A Hf atom (in C6H17HfN2; bonded to H and 2 N, and to 2 O of the surface) of the adsorbed product of the step O-Hf(NEtMe)3* → O-HfH(NEtMe)2* + MeN=CHMe (earlier: Hf(NEtMe)4 binds at O-H and loses NEtMe as HNEtMe) on hydroxylated monoclinic HfO2(-111), with 2.3 terminal OH and 2.3 bridging OH per nm² (coverage 0.76 per nm²) was studied in r2SCAN ΔSCF on r2SCAN+rVV10 geometries (remark: its lab check passed, but had no case like this; the product may have lower forms; less sure for a transition metal in a compound), where its Hf 4f7/2 core-level shift with respect to the substrate line equals -0.78 eV, its Hf 4f7/2 BE shift from the substrate line (initial-state part only) equals -0.76 eV and its Hf 4f7/2 final-state shift vs. the substrate line equals -0.02 eV.